Computed values

hybrid DFT (HSE06) run on MgNi5 (space group Cmmm, no. 65) (remark: doubtful: it includes the strain energy of another functional's geometry) finished: formation energy = -0.1 eV/atom
hybrid DFT (HSE06) run on Sc4CGa2 (space group I4/mmm, no. 139) finished: formation energy = -0.6 eV/atom
MS-B86bl run on SnZnSSe (space group P2/m, no. 10) finished: formation energy = -0.3 eV/atom
DFT (PBEsol) run on VFe6Ni7 (space group P4/mmm, no. 123) finished: formation energy = -0.1 eV/atom
MACE-MPA-0+D3(BJ) (machine-learned potential) run on SrTiP2O8 (space group P-3m1, no. 164) finished: formation energy = -2.9 eV/atom
r2SCAN+rVV10 run on C7H5FO2 (space group P2_1, no. 4) finished: formation energy = -0.4 eV/atom
PET-OMat-S (machine-learned potential) run on NbIrSi (space group F-43m, no. 216) finished: formation energy = -0.7 eV/atom
DFT-LDA run on NiCo6Al (space group P4/mmm) finished: formation energy = -0.1 eV/atom
MACE-MPA-0 (machine-learned potential) run on Co3Rh3Pt2 (space group Pmm2, no. 25) finished: formation energy = 0.0 eV/atom
PET-OMat-S (machine-learned potential) run on HfTi2Si3 (space group C2, no. 5) finished: formation energy = -0.8 eV/atom
SevenNet-l3i5 (machine-learned potential) run on Ba2SrI6 (space group P-62m, no. 189) finished: formation energy = -1.9 eV/atom
DFT (r2SCAN) run on La2PdAuAg4 (space group P1, no. 1), P1 ordering, 67% unlike pairs finished: formation energy = -0.4 eV/atom
DFT (PBEsol) run on LaInSe2 (space group R3m) finished: formation energy = -1.3 eV/atom
DFT-LDA run on ZrVS3Se (space group Pm, no. 6) (remark: doubtful: it includes the strain energy of another functional's geometry) finished: formation energy = -1.2 eV/atom
hybrid DFT (HSE06) run on YAg2Si2 (space group I4/mmm) finished: formation energy = -0.4 eV/atom
DFT (r2SCAN) run on Rh2CoBi (space group I4/mmm, no. 139) finished: formation energy = 0.1 eV/atom
mBEEF run on TiNi2Pd (space group P4/mmm, no. 123) finished: formation energy = -0.5 eV/atom
DFT (PBEsol) run on Sr2Mg2ZnCu3Si4 (space group Cm, no. 8) finished: formation energy = -0.3 eV/atom
DFT (r2SCAN) run on In4SiS4 (space group Cc) finished: formation energy = -0.5 eV/atom
OFR2 run on MnFe5Ga4 (space group P4/mmm, no. 123) (remark: doubtful: it includes the strain energy of another functional's geometry) finished: formation energy = 0.0 eV/atom
RPA@r2SCAN run on BaPbSeTe (space group R3m, no. 160) finished: formation energy = -1.3 eV/atom
AM05 run on Y2ZrP3 (space group P-3m1, no. 164) (remark: doubtful: it includes the strain energy of another functional's geometry) finished: formation energy = -1.6 eV/atom
mBEEF run on PbCdSn2TeSe3 (space group C2, no. 5) (remark: doubtful: it includes the strain energy of another functional's geometry) finished: formation energy = -0.4 eV/atom
hybrid DFT (HSE06) run on Al3Ga3Sb4As2 (space group P3m1, no. 156) (remark: doubtful: it includes the strain energy of another functional's geometry) finished: formation energy = -0.3 eV/atom